Computed values

formula	space group	case	method	remark	result
Co(CH3CH(CH2)NC(CH3)NCH(CH3)CH3) moiety bound to the (0001) face of elemental cobalt	-	-	optB88-vdW//rev-vdW-DF2	the same calculation in rev-vdW-DF2 missed its lab check	E_f (vs. Co(s), CH4(g), NH3(g), H2(g)) 6.58 eV
a shorted capacitor of polar (Pca21) HfO2 (001) between Ru(0001) electrodes	-	8 cation planes thick, hcp Ru strained to fit the film, abrupt single-domain model, polarization counted from cubic fluorite	TASK on r2SCAN+rVV10 geometries	the same calculation in r2SCAN+rVV10 missed its lab check; the electrode is strained by up to 6.4%; includes any change in the interface's bonding	n-type SBH difference between polarization states (away from minus toward the electrode) -0.28 eV
ZrN (zirconium nitride)	Fm-3m, no. 225	point defect Co_N, rich limits from the elemental reference phases or the onset of spontaneous vacancy formation, neglecting secondary compound phases	r2SCAN	not checked against measurements	solution energy of Co under Zr-rich conditions, relative to bulk Co 1.86 eV; solution energy of Co under N-rich conditions, relative to bulk Co 4.07 eV
IrF5/Ir(211) adsorption system	-	-	detailed balance with unit sticking on RPBE//rev-vdW-DF2	the same calculation in rev-vdW-DF2 missed its lab check on binding energies	log₁₀ of the desorption rate coefficient in s⁻¹ at 200 °C -11.2; log₁₀ of the desorption rate coefficient in s⁻¹ at 300 °C -6.0; log₁₀ of the desorption rate coefficient in s⁻¹ at 400 °C -2.3